DFT results

Task: estimate the derived from AMSET without the carriers' screening of phonons (r²SCAN's bands fitted to HSE06's, with spin-orbit coupling), and from the phonons' Boltzmann equation (r²SCAN+U) result for La₂MgNiO₆ (space group R3̄).
Answer: maximum n-type thermoelectric figure of merit at 600 K (κ_L scaled from 300 K) 0.176

Task: estimate the derived from AMSET without the carriers' screening of phonons (r²SCAN's bands fitted to HSE06's, with spin-orbit coupling), and from the phonons' Boltzmann equation (r²SCAN+rVV10) result for pyrite-type MgSe₂.
Answer: maximum n-type thermoelectric figure of merit at 600 K (κ_L scaled from 300 K) 0.271

Task: estimate the derived from AMSET without the carriers' screening of phonons (r²SCAN's bands fitted to HSE06's, with spin-orbit coupling), and from the phonons' Boltzmann equation (r²SCAN+rVV10) result for tetraindium triselenide (space group Pnnm).
Answer: maximum n-type thermoelectric figure of merit at 600 K (κ_L scaled from 300 K) 0.59

Q: What does derived from AMSET without the carriers' screening of phonons (r²SCAN's bands fitted to HSE06's, with spin-orbit coupling), and from the phonons' Boltzmann equation (r²SCAN) give for CuAl₃As₂Se₂ (space group P4̄m2)?
A: The maximum n-type thermoelectric figure of merit at 600 K (κ_L scaled from 300 K) is 0.272.

Q: What does derived from AMSET without the carriers' screening of phonons (r²SCAN's bands fitted to HSE06's, with spin-orbit coupling), and from the phonons' Boltzmann equation (r²SCAN+D4) give for AuAsS (space group Pca21)?
A: The maximum n-type thermoelectric figure of merit at 600 K (κ_L scaled from 300 K) is 0.256.

Q: What does derived from AMSET without the carriers' screening of phonons (r²SCAN's bands fitted to HSE06's, with spin-orbit coupling), and from the phonons' Boltzmann equation (r²SCAN) give for CuMg₂GaSe₄ (space group I4̄2m)?
A: The maximum n-type thermoelectric figure of merit at 600 K (κ_L scaled from 300 K) is 0.1.

Q: What does derived from AMSET without the carriers' screening of phonons (r²SCAN's bands fitted to HSE06's, with spin-orbit coupling), and from the phonons' Boltzmann equation (r²SCAN) give for Sr3P4 (space group Fdd2)?
A: The maximum n-type thermoelectric figure of merit at 600 K (κ_L scaled from 300 K) is 0.432.

Q: What does derived from AMSET without the carriers' screening of phonons (r²SCAN's bands fitted to HSE06's, with spin-orbit coupling), and from the phonons' Boltzmann equation (r²SCAN) give for Cu₄HfSe₄ (space group P4̄3m) (temperature: 300)?
A: The maximum n-type thermoelectric figure of merit at 600 K (κ_L scaled from 300 K) is 0.921.

Q: What does derived from AMSET without the carriers' screening of phonons (r²SCAN's bands fitted to HSE06's, with spin-orbit coupling), and from the phonons' Boltzmann equation (r²SCAN) give for Ba2ZnN2 (space group I4/mmm)?
A: The maximum n-type thermoelectric figure of merit at 600 K (κ_L scaled from 300 K) is 0.2267.

Q: What does derived from AMSET without the carriers' screening of phonons (r²SCAN's bands fitted to HSE06's, with spin-orbit coupling), and from the phonons' Boltzmann equation (r²SCAN+rVV10) give for cubic zinc(II) sulfide?
A: The maximum n-type thermoelectric figure of merit at 600 K (κ_L scaled from 300 K) is 0.0136.

Q: What does derived from AMSET without the carriers' screening of phonons (r²SCAN's bands fitted to HSE06's, with spin-orbit coupling), and from the phonons' Boltzmann equation (r²SCAN+rVV10) give for MgCdTeSe (space group R3m)?
A: The maximum n-type thermoelectric figure of merit at 600 K (κ_L scaled from 300 K) is 0.078.

Q: What does derived from AMSET without the carriers' screening of phonons (r²SCAN's bands fitted to HSE06's, with spin-orbit coupling), and from the phonons' Boltzmann equation (r²SCAN+rVV10) give for InGeSe3 (space group P-31m)?
A: The maximum n-type thermoelectric figure of merit at 600 K (κ_L scaled from 300 K) is 0.146.